crystal  space group  system  functional  remark  defect formation energy [eV]
HfTaNb$_{2}$C$_{4}$  P4mm, #99  neutral antisite Hf on the Ta sublattice (Hf$_{Ta}$), 32-atom cell, from the pure elements  rVV10  doubtful: it includes the strain energy of another functional's geometry  -0.79
RbLuS2  R-3m  neutral Rb interstitial, 28-atom cell, from the pure elements  PBEsol  doubtful: it includes the strain energy of another functional's geometry  2.75